DFT results

Q: What does rev-vdW-DF2 give for SiF3I* → SiF3* + I* on the Si-terminated NiSi2(111) surface?
A: The d(Si–I) at the transition state for the bond being cleaved is 2.57 Å, the magnitude of the imaginary vibrational wavenumber at the saddle point, slab kept rigid is 54 cm^-1, the Bader charge on the adsorbate in the transition state (net) is -0.26 e and the ZPE difference between transition state and initial state is -0.02 eV.